Calculated properties

At the RPBE//rev-vdW-DF2 level, the reaction Al(C2H5)3* + CoCl2* → Al(C2H5)3Cl* + CoCl* on the Al/Co-terminated CoAl(110) surface (remark: this method puts whole depositions too far uphill; the program warned about an electronic state) shows a reaction energy for separately adsorbed reactants and products of 0.05 eV.

According to r2SCAN+rVV10, the etch step (*Si)2(*SiCl)SiCl → the surface without it + SiCl2(g) (SiCl2 leaving, with its neighbour's Cl; biaxially strained by -2%) on (100) silicon with a 2×1 dimer reconstruction and every dimer atom singly Cl-terminated (1.14 nm² surface cell) (remark: this method missed its lab check on desorption; for the first to leave a perfect terrace) has a ΔEr (final state: separated products) of 5.19 eV.

According to RPBE//rev-vdW-DF2, the reaction Sc(CH3NC(CH3)NCH2)(Me-amd)* → Sc(Me-amd)* + CH3NC(CH3)NCH2* on Al/Sc-terminated Al3Sc(111) (Me-amd: N,N'-dimethylacetamidinate) (remark: this method puts whole depositions too far uphill) has a reaction energy for separately adsorbed reactants and products of 0.59 eV.

According to RPBE//rev-vdW-DF2, the surface reaction cyclo[CH2CH2CH2CH2CHCH](ads) → cyclo[CH2CH2CH2CHCHCH](ads) + H(ads) on tetragonal WSi2(112) (Si termination) (remark: not checked against measurements) has a reaction energy for separately adsorbed reactants and products of -0.16 eV.

According to optB88-vdW//r2SCAN+rVV10, the reaction OH* + H2 → H* + H2O on amorphous MoO3, OH coverage 4.1 nm⁻² (native MoOx model) (1.46 nm² supercell) (remark: not checked against measurements; one patch of a glass that a learned potential made) has a ΔE, separated reactants → adsorbed products of 1.09 eV.

At the rev-vdW-DF2 level, cyclo[CH(SiI2)CHCHCHCH]* → cyclo[CH(SiI)CHCHCHCH]* + I* on the Si-terminated (10-12) surface of TaSi2 (remark: not checked against measurements; the surface itself rearranges) shows a reaction energy for separately adsorbed reactants and products of -0.46 eV.

According to RPBE//rev-vdW-DF2, the reaction CHCHCHCHCHCH* + O* → CHCHCHCHCHC* + OH* on Rh(111) (remark: not checked against measurements) has a reaction energy for separately adsorbed reactants and products of 0.18 eV.

According to RPBE//rev-vdW-DF2, the reaction CH3C(O)2CHC(CH3)O* → CH3C(CH)O* + CH3C(O)O* on Cu(111) (remark: not checked against measurements) has a reaction energy for separately adsorbed reactants and products of -1.37 eV.

According to r2SCAN+rVV10, the etch step *HfF3 + HF(g) → *HfF3-F + H (on 1 O) (HF splitting its H-F bond; once the site has reacted with 3 HF) on clean a-HfO2 (1.19 nm² surface cell) (remark: not checked against measurements; one patch of a glass that a learned potential made; other bonds change too; the product isn't quite the equation's) has an energy of reaction, separated reactants to product of -0.63 eV.

At the rev-vdW-DF2 level, CH3OH* → CH3* + OH* on Mo(110) (remark: not checked against measurements) shows a reaction energy for separately adsorbed reactants and products of -1.97 eV.

At the r2SCAN+rVV10//rev-vdW-DF2 level, the surface reaction Rh(CH2CHCH2)3(a) → Rh(CH2CHCH2)2(a) + CH2CHCH2(a) on Si-terminated MnP-structured RhSi(011) (axes b < a < c) (remark: this method puts whole depositions too far uphill) shows a reaction energy for separately adsorbed reactants and products of -2.45 eV.

According to RPBE//rev-vdW-DF2, the reaction MoNI* → MoN* + I* on Mo/N-terminated β-Mo2N(001) (remark: this method puts whole depositions too far uphill) has a reaction energy for separately adsorbed reactants and products of 0.45 eV.

At the ωB97M-V//r2SCAN+rVV10 level, the reaction [C2F3O2]* + HfCl4 → Cl* + [C2F3O2]HfCl3 at a full inhibitor layer of CF3COOH (bound by CF3COOH + OH* → C2O2F3* + H2O; 3.4 per nm²) on amorphous SiO2 surface with an OH density of 4.1 nm⁻² (1.45 nm² supercell) (remark: not checked against measurements; one patch of a glass that a learned potential made; the slab has a lower form) shows a ΔE, separated reactants → adsorbed products of -0.42 eV and a reaction energy from the separated reactants to the separated products of 0.29 eV.

At the r2SCAN+rVV10//rev-vdW-DF2 level, the dissociation of adsorbed CHCH2CH2C into adsorbed CCH2CH2C and H on Ir(211) (remark: not checked against measurements) shows a reaction energy for separately adsorbed reactants and products of -0.64 eV.

According to RPBE//r2SCAN+rVV10, the reaction BuNH2 → C4H10N* + H* (by N-H scission; BuNH2 = butylamine) on bare Ru(0001) (1.01 nm² cell) (remark: not checked against measurements) has a ΔE, separated reactants → adsorbed products of -0.34 eV.

At the r2SCAN+rVV10//rev-vdW-DF2 level, the reaction SiH2N(CH3)2* → N(CH3)2* + SiH2* on Sc/Si-terminated ScSi(010) (axes c < a < b) (remark: not checked against measurements; the program warned about an electronic state) shows a reaction energy for separately adsorbed reactants and products of -0.17 eV.